Computed values

Ti<sub>3</sub>Nb<sub>2</sub>Ga<sub>3</sub> (P6<sub>3</sub>/mcm, hexagonal), (21-31) slab; DFT-r2SCAN; work function 4.1 eV
CdZn<sub>4</sub>Se<sub>4</sub>S (Imm2, orthorhombic); DFT-HSE06; calculated band gap 2.3 eV
Ni<sub>3</sub>CrTe<sub>4</sub> (P-43m, cubic); DFT-r2SCAN; largest atomic moment 2.72 μB; magnetisation 0.00 T; size of the spin polarisation at Fermi level 0.00 %; lead of parallel spins over the best other order -11 meV per magnetic atom
Li2MnSnO4 (I-4m2), (100) surface; PET-MAD; adsorption energy of whole NH3 by a learned potential, which relaxed the structures -1.34 eV
TbAlSi<sub>2</sub>O<sub>7</sub> (P2<sub>1</sub>/c, monoclinic); r2SCAN+rVV10; bulk modulus 171 GPa
NaSmO<sub>2</sub> (R-3m, rhombohedral); DFT-r2SCAN; energy of the cheapest swap of two unlike atoms 0.51 eV
CsTl<sub>3</sub>Se<sub>2</sub> (C2/m, monoclinic); DFT-r2SCAN; volume 36 Å³ per atom
Zr<sub>3</sub>GeO<sub>8</sub> (I-42m, tetragonal); DFT-HSE06; calculated least direct gap 5.95 eV; calculated band gap with spin-orbit coupling 5.73 eV
α-P<sub>4</sub>S<sub>7</sub>; DFT-HSE06; calculated band gap 3.4 eV
YTa<sub>7</sub>O<sub>19</sub> (P-6c2, hexagonal), Cl<sub>i</sub> center; the study of a defect (r2SCAN, against HSE06's band edges); defect's formation energy in mid-gap, under the growth that favours it 2.04 eV; mid-gap cost of interstitial Cl from its element 0.84 eV
MgZnO<sub>2</sub> (Pna2<sub>1</sub>, orthorhombic); DFT-HSE06; energy of formation -2.1 eV per atom
CuIn<sub>3</sub>Sb<sub>2</sub>Te<sub>2</sub> (P-4m2, tetragonal); r2SCAN+rVV10; shear modulus 22 GPa; Young's modulus 56 GPa
CaCd<sub>3</sub>Se<sub>4</sub> (P-43m, cubic); r2SCAN+rVV10; calculated band gap 1.6 eV
TiNbSbO6 (P21/c); DFT-HSE06; calculated band gap 3.4 eV
Fe<sub>3</sub>GaSi<sub>2</sub> (P6/mmm, hexagonal), (10-10) slab; DFT-r2SCAN (remark: on the FeGa side of (10−10), next to Fe); barrier to splitting adsorbed H2 in r2SCAN 0.14 eV
Ti2ReIn (Fm-3m), (100) surface; DFT-r2SCAN; work function 3.4 eV